Simulation summary

compound; symmetry; case; functional; remark; result; experimental value
CdHgSe2 (11-20) surface; P3m1; 6.5 Å film; PBEsol; -; "mean distance to the nearest neighbour 2.593 Å; distance between the film's outermost nuclei 4.673 Å; shortest distance between two atoms 2.561 Å"; -
BaSi2 (barium silicide); P6/mmm; (11-20) surface, 4.1 Å film; r²SCAN+SOC; -; work function 3.3 eV; -
Y2ScAlO6; R-3; (11-20) surface, 8.2 Å film; MACE-MPA-0 (machine-learned potential); -; surface energy 1.0 J/m²; -
InGaSSe; R3m; sheet, 2 layers; PBE+D3(BJ); -; cleavage energy 0.3 J/m²; -
Se (elemental selenium); P3121; substitutional Si, 1 in 27; PBEsol+D3(BJ); doubtful: it includes the strain energy of another functional's geometry; substitution energy 0.1 eV; -
K (elemental potassium); -; (110) film, about 11 Å thick, with Mg for the outermost K; PBEsol+D3; -; work function 3.2 eV; -
Ti2NCl (11-20) surface; P-6m2; 6.0 Å film; PBE; -; work function 3.2 eV; -
Ta3MoCo2 (1 1 0) surface; Fmm2; 6.4 Å film; PBE; -; "mean distance to the nearest neighbour 2.504 Å; distance between the film's outermost nuclei 5.134 Å; shortest distance between two atoms 2.430 Å"; -
In4NAs2Sb; Pmm2; -; PBEsol; -; energy of formation 0.0 eV per atom; -
Ni4GeSi3; R3; Pb substituting for Ge, 1 in 4; PBE; -; density of states within about 0.4 eV of the Fermi level 0.410 states/eV per atom; -
Mn2Cu3 (1 0 0) surface; C2/m; 7.3 Å film; PBEsol; -; surface energy 2.1 J/m²; -
Bi2O2Te (bismuth oxytelluride); I4/mmm; (1 0 1) surface, 7.7 Å film; PBEsol; doubtful: it includes the strain energy of another functional's geometry; surface energy 0.5 J/m²; -
BeNi3Al2; -; (010) film, about 12 Å thick ({110} on the underlying cubic axes), with Ga for the outermost Al; PBE; -; density of states within about 0.2 eV of the Fermi level 0.521 states/eV per atom; -
ZnHgTe2 (11-20) surface; R3m; 11.3 Å film; PBE+D3(BJ); -; ionization potential 5.0 eV; -
CdCl2 (cadmium dichloride); R-3m; sheet, 5 layers; PBE+D3(BJ); doubtful; hole mass (harmonic mean over directions) 8.619 m_e; -
ZrWAlC; P-6m2; neutral vacancy on the C sublattice, 32-atom cell; PW91; -; density of states within about 0.4 eV of the Fermi level 0.572 states/eV per atom; -
NbWS2Se2; Cm; -; PBE+D3(BJ); -; energy of formation -0.9 eV per atom; -
SnGeSi4O12; C2; -; SevenNet-0 (machine-learned potential); -; energy of formation -2.4 eV per atom; -
HfPtSe3Te; -; sheet; revPBE; doubtful; density of states within about 0.4 eV of the Fermi level 0.174 states/eV per atom; -
ThRu2Ge2; I4/mmm; Sn substituting for Ge, 1 in 10; PBEsol; -; density of states within about 0.4 eV of the Fermi level 0.502 states/eV per atom; -
In2O3 (diindium trioxide); C2/c; (0 0 1) surface, 10.6 Å film; r2SCAN; -; ionization potential 6.5 eV; In2O3 (Ia-3): ionisation energy 8.15 eV
Cu4Al; R-3m; (0001) surface, 10.4 Å film; PBE; -; work function 4.8 eV; -
BeBr2 (beryllium dibromide); P3121; Al replacing Be, 1 in 9; HSE06@PBE; -; "calculated widest gap near the Fermi level 2.697 eV; calculated gap between filled and empty levels 1.234 eV; net spin moment of the cell 1 μB; largest spin moment on one atom 0.251 μB"; -
TaNbN2 (11-20) surface; P-6m2; 5.8 Å film; LDA; -; work function 4.4 eV; -